{"formula": "pristine TiN(100) against an amorphous Al₂O₃ surface carrying 7.2 OH groups per nm²", "case": "initial uptake of bis(cyclopentadienyl)dihydridomolybdenum after the inhibitor aniline (100 Pa; a full layer wherever it stays), precursor at 10 Pa", "xc": "transition-state theory on optB88-vdW//r2SCAN+rVV10 (no better than guessing on published processes)", "remark": "r2SCAN+rVV10 missed its lab check on sticking probabilities; first steps on ideal surfaces, not a film's selectivity; one patch of a glass that a learned potential made; the limits are for a further step that takes 1 s or no time; the slab has a lower form; this approach missed its lab check on selectivity; uptake on TiN(100) is rough", "lower limit of the base-10 logarithm of the rate of uptake on TiN(100) relative to that on Al₂O₃ at 150 °C": -50.3, "upper bound on log10(r_TiN(100)/r_Al₂O₃) at 150 °C": -41.9}